HSE06 gives substitutional O on the C sublattice with added H, close to the interface of SiO₂ on 4H-SiC(112̄0) (2.5 Å into the 4H-SiC from interface 1) (remark: one site in one model; not checked against measurements) a binding energy (positive if bound) relative to a free H atom (charge +1 before and after) of 3.16 eV, a binding energy (positive if bound) relative to a free H atom (charge 0 before and after) of 1.54 eV, a binding energy (positive if bound) relative to a free H atom (Fermi level at the VBM of 4H-SiC) of 3.16 eV, a binding energy (positive if bound) relative to a free H atom (Fermi level at mid-gap of 4H-SiC) of 2.95 eV and a binding energy (positive if bound) relative to a free H atom (Fermi level at the CBM of 4H-SiC) of 2.21 eV.